First-principles data

| compound | space group | case | functional | remark | isotropic hyperfine constant a of yttrium-89 [MHz] | A_dip(⁸⁹Y) (A∥ = A_iso + 2A_dip) [MHz] |
|---|---|---|---|---|---|---|
| cubic Y2O3 | Ia-3 | Si on Y's site next to a vacancy of O, charge 0, spin 1/2, on the Y site with 6 O at a mean 2.28 Å, about C1 symmetry, nucleus: Y with 5 O at 2.17 to 2.33 Å, 3.95 Å from the atom with the most spin | DD-PBE0 on HSE06 geometries | this charge is never the stable one; the isotropic part lacks core polarization | -19.5 | -2.17 |